Simulation summary

WMoSi4 (Cmmm); GGA-PBE; lattice parameter a: 4.562 Å; lattice constant b: 7.878 Å; cell length c: 4.562 Å; mass density: 7.943 g/cm^3; average nearest-neighbor distance: 2.611 Å; separation of the closest pair of atoms: 2.601 Å